DFT results

the reaction BHOCH(CH2N(CH3)2)(CH3)* → BOCH(CH2N(CH3)2)(CH3)* + H* on Cu(111) by rev-vdW-DF2 (remark: this method missed its lab check) => activation barrier from the adsorbed reactant 0.41 eV